DFT results

| crystal | space group | measured | functional | remark | ΔE_f [eV atom⁻¹] |
|---|---|---|---|---|---|
| FePd2Ni5 | I4/mmm | - | PET-OMat-S (machine-learned potential) | - | -0.03 |
| GaAl3AsSb3 | P3m1 | - | hybrid DFT (HSE06) | doubtful: it includes the strain energy of another functional's geometry | -0.30 |
| Mg2SrUO6 | R-3 | - | MACE-MPA-0 (machine-learned potential) | - | -3.05 |
| NaSnF2Br | P2_1/m | - | MS2 | doubtful: it includes the strain energy of another functional's geometry | -1.98 |
| Rh2Pt3Cu2 | R3m | - | DFT (PBEsol) | - | 0.00 |
| indium(III) antimonide | - | formation enthalpy -30.5 kJ/mol, or -0.158 eV/atom (zincblende, 300 K) | DFT (r2SCAN) | - | -0.24 |
| Fe5Co4Si3 | Imm2 | - | hybrid DFT (HSE06) | - | -0.37 |
| Al3B4N5As2 | Imm2 | - | PET-OMAD-S (machine-learned potential) | - | -0.60 |